{"compound": "gas-phase dissociative electron attachment e⁻ + Rh(allyl) → Rh⁻ + allyl", "method": "ωB97M-V//ωB97X-D3(BJ)", "remark": "not checked against measurements; an atom's spin-orbit lowering may be too small", "thermodynamic threshold energy at 0 K [eV]": 2.05}
{"compound": "gas-phase dissociative electron attachment e⁻ + TeMe → Te⁻ + CH3", "method": "PBE0-D3(BJ)//ωB97X-D3(BJ)", "remark": "not checked against measurements", "thermodynamic threshold energy at 0 K [eV]": 0.38}
{"compound": "gas-phase dissociative ionization e⁻ + MoCl2(NCMe)2 → MoCl2(NCMe)⁺ (rearranged) + MeCN + 2 e⁻", "system": "NCMe: acetonitrile", "method": "PBE0-D3(BJ)//ωB97X-D3(BJ)", "remark": "not checked against measurements", "thermodynamic threshold energy at 0 K [eV]": 8.16}
{"compound": "gas-phase dissociative ionization e⁻ + ZnMe(OiPr) → ZnMe⁺ + OiPr + 2 e⁻", "method": "B2GP-PLYP-D3(BJ)//ωB97X-D3(BJ)", "remark": "not checked against measurements", "thermodynamic threshold energy at 0 K [eV]": 11.10}
{"compound": "the gas-phase dissociative ionization e⁻ + BeCl → Be⁺ + Cl + 2 e⁻", "method": "r2SCAN-D4//ωB97X-D3(BJ)", "remark": "not checked against measurements", "thermodynamic threshold energy at 0 K [eV]": 13.13}
{"compound": "the gas-phase dissociative ionization e⁻ + PhCOOH → Ph + HOCO⁺ + 2 e⁻", "system": "parent molecule: benzoic acid", "method": "r2SCAN-D4//ωB97X-D3(BJ)", "thermodynamic threshold energy at 0 K [eV]": 12.47}
{"compound": "dissociative electron capture by gaseous Nb(NH2)3 to form the Nb(NH2)2⁻ anion and neutral NH2", "method": "B2GP-PLYP-D3(BJ)//ωB97X-D3(BJ)", "remark": "not checked against measurements; spin-contaminated", "thermodynamic threshold energy at 0 K [eV]": 3.59}
{"compound": "gas-phase dissociative ionization e⁻ + AlMe2(OCH2CF3) → AlMe(OCH2CF3)⁺ (rearranged) + CH3 + 2 e⁻", "method": "r2SCAN-D4//ωB97X-D3(BJ)", "remark": "not checked against measurements", "thermodynamic threshold energy at 0 K [eV]": 9.38}